[DFT-PBEsol] α-cristobalite SiO2(101) slab bearing 4.9 single silanols (≡Si-OH) per square nanometer of surface, band of the O-H stretch of hydrogen-bonded OH bonded to Si (the higher in wavenumber of 2 such; one mode per cell) at the reacting site after the step O-H* + SiMe2(NMe2)2 → O-SiMe2(NMe2)* + HNMe2, A_cell = 1.6 nm² (remark: not checked against measurements; the product may have lower forms; rough, from few k-points): integrated IR absorption intensity per cell, summed over both in-plane polarisations = 1100 km/mol
[DFT-PBEsol] NH2/H-terminated AlN(10-10) (one NH2 on each surface Al, one H on each surface N), band of the scissor of NH2 bonded to Al (one mode per cell) at the reacting site after the step N-H* + Hf(NEtMe)4 → N-Hf(NEtMe)3* + HNEtMe, A_cell = 0.9 nm² (remark: not checked against measurements; the product may have lower forms): IR intensity per cell with the field normal to the surface = 5.2 km/mol
[DFT-PBEsol] NH2/H-terminated Si(100)-(2×1) (one of each per dimer, all NH2 on the same side of the dimer row), band of the antisymmetric N-H stretch of NH2 bonded to Si (3 modes per cell) at the reacting site before the step N-H* + SiMe3(NMe2) → N-SiMe3* + HNMe2, A_cell = 1.2 nm² (remark: not checked against measurements; rough, from few k-points): integrated IR absorption intensity per cell, summed over both in-plane polarisations = 200 km/mol
[DFT-PBEsol] HfO2(-111) (monoclinic, hydroxylated, terminal OH 2.3/nm², bridging OH 2.3/nm²), band of the torsion of OH bonded to Hf (one mode per cell) at the reacting site before the step (O)2HfCl2* + H2O → (O)2HfCl(OH)* + HCl (earlier: HfCl4 binds at O-H and loses Cl as HCl, then the grafted group loses Cl as HCl to another O-H), A_cell = 1.3 nm² (remark: not checked against measurements; rough, from few k-points): integrated IR absorption intensity per cell, summed over both in-plane polarisations = 54 km/mol
[DFT-PBEsol] otherwise H-covered Ge(001)-2×1, with its top layer of Si, band of the Si-Cl stretch of Cl bonded to Si (one mode per cell) at the reacting site before the step Cl* + H* → HCl(g) (with both atoms from the first of two neighbouring top atoms that aren't dimerised (SiH-Cl and SiH-H); each site atom also has an outer H), A_cell = 2.6 nm² (remark: not checked against measurements): IR intensity per cell with the field normal to the surface = 22 km/mol
[DFT-PBEsol] β-Si3N4(0001) with NH2 and NH coverages of 6.0 and 6.0 nm⁻², band of the bend of NH bonded to two Si (one mode per cell) at the reacting site after the step N-MoF5* + N2H4 → N-MoF4(NHNH2)* + HF (earlier: MoF6 binds at N-H and loses F as HF; one surface proton had also moved), A_cell = 1.5 nm² (remark: not checked against measurements; the product may have lower forms): IR intensity per cell with the field normal to the surface = 2.0 km/mol
[rev-vdW-DF2] hydroxylated α-Al2O3(0001) surface with 15.3 bridging OH groups per nm², band of the rock of CH3 bonded to Si (the 2nd highest in wavenumber of 3 such; 2 modes per cell) at the reacting site after the step O-H* + SiMe3(NMe2) → O-SiMe3* + HNMe2, A_cell = 1.4 nm² (remark: not checked against measurements; the product may have lower forms): IR intensity per cell with the field normal to the surface = 7.6 km/mol
[r2SCAN+rVV10] clean (0001) surface of ruthenium, band of the in-plane vibration of H bonded to three Ru (the lower in wavenumber of 2 such; one mode per cell) at the reacting site before the step OMe* + H* → MeOH (earlier: MeOH dissociates at a bond to H), A_cell = 1.0 nm² (remark: not checked against measurements): IR intensity per cell with the field normal to the surface = 0.0 km/mol
[rev-vdW-DF2] hydroxylated β-Ga2O3(010) surface with 5.8 terminal and 5.8 bridging OH groups per nm², band of the O-H stretch of hydrogen-bonded OH bonded to two Ga (the 3rd highest in wavenumber of 4 such; 2 modes per cell), A_cell = 1.4 nm² (remark: not checked against measurements): IR intensity per cell with the field normal to the surface = 120 km/mol